Computed values

We ran transition-state theory on CCSD(T)//PBE0-D3(BJ) on the gas-phase reaction SiCl3(OiPr) → SiCl3(OH) + propene (remark: not checked against measurements) and found that its decadic logarithm of k∞ in s⁻¹ at a temperature of 200 °C is -11.8, its decadic logarithm of k∞ in s⁻¹ at a temperature of 300 °C is -7.3 and its decadic logarithm of k∞ in s⁻¹ at a temperature of 400 °C is -4.1.
We ran transition-state theory on ωB97M-V//PBE0-D3(BJ) on the gas-phase reaction AsH2(CF3) → AsH + CHF3 (remark: not checked against measurements; the products need a change of spin) and found that its decadic logarithm of k∞ in s⁻¹ at a temperature of 200 °C is -14.2, its decadic logarithm of k∞ in s⁻¹ at a temperature of 300 °C is -9.3 and its decadic logarithm of k∞ in s⁻¹ at a temperature of 400 °C is -5.9.
We ran transition-state theory on ωB97M(2)//PBE0-D3(BJ) on the gas-phase reaction As(OtBu)3 → As(OH)(OtBu)2 + Me2C=CH2 (remark: not checked against measurements) and found that its decadic logarithm of k∞ in s⁻¹ at a temperature of 200 °C is -10.4, its decadic logarithm of k∞ in s⁻¹ at a temperature of 300 °C is -6.1 and its decadic logarithm of k∞ in s⁻¹ at a temperature of 400 °C is -3.1.
We ran transition-state theory on ωB97M(2)//PBE0-D3(BJ) on the gas-phase reaction TaF4(NHtBu) → TaF4(NH2) + Me2C=CH2 (remark: not checked against measurements) and found that its decadic logarithm of k∞ in s⁻¹ at a temperature of 200 °C is -11.5, its decadic logarithm of k∞ in s⁻¹ at a temperature of 300 °C is -6.9 and its decadic logarithm of k∞ in s⁻¹ at a temperature of 400 °C is -3.7.
We ran transition-state theory on CCSD(T)//PBE0-D3(BJ) on the gas-phase reaction BMe2(OMe) → BHMe2 + HCHO (remark: not checked against measurements) and found that its decadic logarithm of k∞ in s⁻¹ at a temperature of 200 °C is -14.7, its decadic logarithm of k∞ in s⁻¹ at a temperature of 300 °C is -9.8 and its decadic logarithm of k∞ in s⁻¹ at a temperature of 400 °C is -6.4.
When the gas-phase reaction SiMe3(NHtBu) → SiMe3(NH2) + Me2C=CH2 is calculated with transition-state theory on PBE0-D3(BJ) (remark: not checked against measurements), the decadic logarithm of k∞ in s⁻¹ at a temperature of 200 °C is -18.6, the decadic logarithm of k∞ in s⁻¹ at a temperature of 300 °C is -13.0 and the decadic logarithm of k∞ in s⁻¹ at a temperature of 400 °C is -9.1.
When the gas-phase reaction Sn(NiPr2)4 → Sn(NHiPr)(NiPr2)3 + propene is calculated with transition-state theory on ωB97M(2)//PBE0-D3(BJ) (remark: not checked against measurements), the decadic logarithm of k∞ in s⁻¹ at a temperature of 200 °C is -15.9, the decadic logarithm of k∞ in s⁻¹ at a temperature of 300 °C is -10.8 and the decadic logarithm of k∞ in s⁻¹ at a temperature of 400 °C is -7.2.
When the gas-phase reaction TaCl4(NHiPr) → TaHCl4 + HN=CMe2 is calculated with transition-state theory on ωB97M-V//PBE0-D3(BJ) (remark: not checked against measurements; the saddle lies below the separated products), the decadic logarithm of k∞ in s⁻¹ at a temperature of 200 °C is -4.0, the decadic logarithm of k∞ in s⁻¹ at a temperature of 300 °C is -1.0 and the decadic logarithm of k∞ in s⁻¹ at a temperature of 400 °C is 1.1.
We ran transition-state theory on ωB97M(2)//PBE0-D3(BJ) on the gas-phase reaction SnMe3(OiPr) → SnHMe3 + Me2CO (remark: not checked against measurements) and found that its decadic logarithm of k∞ in s⁻¹ at a temperature of 200 °C is -9.6, its decadic logarithm of k∞ in s⁻¹ at a temperature of 300 °C is -5.7 and its decadic logarithm of k∞ in s⁻¹ at a temperature of 400 °C is -2.9.
We ran transition-state theory on ωB97M-V//PBE0-D3(BJ) on the gas-phase reaction Ta(nPr)F4 → TaHF4 + propene (remark: not checked against measurements; the saddle lies below the separated products) and found that its decadic logarithm of k∞ in s⁻¹ at a temperature of 200 °C is -1.4, its decadic logarithm of k∞ in s⁻¹ at a temperature of 300 °C is 1.1 and its decadic logarithm of k∞ in s⁻¹ at a temperature of 400 °C is 2.9.
We ran transition-state theory on PBE0-D3(BJ) on the gas-phase reaction BCl2(OiPr) → BCl2(OH) + propene (remark: not checked against measurements) and found that its decadic logarithm of k∞ in s⁻¹ at a temperature of 200 °C is -10.9, its decadic logarithm of k∞ in s⁻¹ at a temperature of 300 °C is -6.6 and its decadic logarithm of k∞ in s⁻¹ at a temperature of 400 °C is -3.5.
We ran transition-state theory on ωB97M-V//PBE0-D3(BJ) on the gas-phase reaction GaCl2(NMe2) → GaHCl2 + MeN=CH2 (remark: not checked against measurements) and found that its decadic logarithm of k∞ in s⁻¹ at a temperature of 200 °C is -7.3, its decadic logarithm of k∞ in s⁻¹ at a temperature of 300 °C is -3.7 and its decadic logarithm of k∞ in s⁻¹ at a temperature of 400 °C is -1.1.
We ran transition-state theory on ωB97M(2)//PBE0-D3(BJ) on the gas-phase reaction SnH3(NHMe) → SnH2 + MeNH2 (remark: not checked against measurements) and found that its decadic logarithm of k∞ in s⁻¹ at a temperature of 200 °C is -9.0, its decadic logarithm of k∞ in s⁻¹ at a temperature of 300 °C is -5.1 and its decadic logarithm of k∞ in s⁻¹ at a temperature of 400 °C is -2.4.
When the gas-phase reaction InCl2(StBu) → InCl2(SH) + Me2C=CH2 is calculated with transition-state theory on PBE0-D3(BJ) (remark: not checked against measurements), the decadic logarithm of k∞ in s⁻¹ at a temperature of 200 °C is -6.9, the decadic logarithm of k∞ in s⁻¹ at a temperature of 300 °C is -3.1 and the decadic logarithm of k∞ in s⁻¹ at a temperature of 400 °C is -0.5.
When the gas-phase reaction Ti(iBu)4 → TiH(iBu)3 + Me2C=CH2 is calculated with transition-state theory on PBE0-D3(BJ)//ωB97M-V (remark: not checked against measurements; the saddle lies below the separated products), the decadic logarithm of k∞ in s⁻¹ at a temperature of 200 °C is -0.8, the decadic logarithm of k∞ in s⁻¹ at a temperature of 300 °C is 1.5 and the decadic logarithm of k∞ in s⁻¹ at a temperature of 400 °C is 3.2.
We ran transition-state theory on ωB97M(2)//PBE0-D3(BJ) on the gas-phase reaction TiCl3(NEt2) → TiHCl3 + EtN=CHMe (remark: not checked against measurements; the saddle lies below the separated products) and found that its decadic logarithm of k∞ in s⁻¹ at a temperature of 200 °C is -9.8, its decadic logarithm of k∞ in s⁻¹ at a temperature of 300 °C is -5.7 and its decadic logarithm of k∞ in s⁻¹ at a temperature of 400 °C is -2.9.
We ran transition-state theory on PBE0-D3(BJ) on the gas-phase reaction Si(iBu)(OMe)3 → SiH(OMe)3 + Me2C=CH2 (remark: not checked against measurements) and found that its decadic logarithm of k∞ in s⁻¹ at a temperature of 200 °C is -20.2, its decadic logarithm of k∞ in s⁻¹ at a temperature of 300 °C is -14.3 and its decadic logarithm of k∞ in s⁻¹ at a temperature of 400 °C is -10.2.
When the gas-phase reaction GaH2(SiH3) → GaH + SiH4 is calculated with transition-state theory on ωB97M(2)//PBE0-D3(BJ) (remark: not checked against measurements), the decadic logarithm of k∞ in s⁻¹ at a temperature of 200 °C is -5.4, the decadic logarithm of k∞ in s⁻¹ at a temperature of 300 °C is -2.3 and the decadic logarithm of k∞ in s⁻¹ at a temperature of 400 °C is -0.1.
We ran transition-state theory on PBE0-D3(BJ) on the gas-phase reaction SbH2(NiPr2) → SbH2(NHiPr) + propene (remark: not checked against measurements) and found that its decadic logarithm of k∞ in s⁻¹ at a temperature of 200 °C is -14.8, its decadic logarithm of k∞ in s⁻¹ at a temperature of 300 °C is -9.9 and its decadic logarithm of k∞ in s⁻¹ at a temperature of 400 °C is -6.5.
When the gas-phase reaction AlH2(OEt) → AlH + EtOH is calculated with transition-state theory on r2SCAN-D4//PBE0-D3(BJ) (remark: not checked against measurements), the decadic logarithm of k∞ in s⁻¹ at a temperature of 200 °C is -17.8, the decadic logarithm of k∞ in s⁻¹ at a temperature of 300 °C is -12.3 and the decadic logarithm of k∞ in s⁻¹ at a temperature of 400 °C is -8.5.
When the gas-phase reaction Ge(tBu)Cl3 → GeHCl3 + Me2C=CH2 is calculated with transition-state theory on PBE0-D3(BJ) (remark: not checked against measurements), the decadic logarithm of k∞ in s⁻¹ at a temperature of 200 °C is -25.6, the decadic logarithm of k∞ in s⁻¹ at a temperature of 300 °C is -18.7 and the decadic logarithm of k∞ in s⁻¹ at a temperature of 400 °C is -13.9.
When the gas-phase reaction ZnMe(NHiPr) → ZnMe(NH2) + propene is calculated with transition-state theory on PBE0-D3(BJ) (remark: not checked against measurements), the decadic logarithm of k∞ in s⁻¹ at a temperature of 200 °C is -15.6, the decadic logarithm of k∞ in s⁻¹ at a temperature of 300 °C is -10.7 and the decadic logarithm of k∞ in s⁻¹ at a temperature of 400 °C is -7.2.
When the gas-phase reaction Zr(NHMe)(OMe)3 → ZrH(OMe)3 + HN=CH2 is calculated with transition-state theory on CCSD(T)//PBE0-D3(BJ) (remark: not checked against measurements; the saddle lies below the separated products), the decadic logarithm of k∞ in s⁻¹ at a temperature of 200 °C is -6.8, the decadic logarithm of k∞ in s⁻¹ at a temperature of 300 °C is -3.4 and the decadic logarithm of k∞ in s⁻¹ at a temperature of 400 °C is -0.9.
When the gas-phase reaction TeH(NCO) → Te + HNCO is calculated with transition-state theory on CCSD(T)//PBE0-D3(BJ) (remark: not checked against measurements; the products need a change of spin), the decadic logarithm of k∞ in s⁻¹ at a temperature of 200 °C is -5.5, the decadic logarithm of k∞ in s⁻¹ at a temperature of 300 °C is -2.2 and the decadic logarithm of k∞ in s⁻¹ at a temperature of 400 °C is 0.1.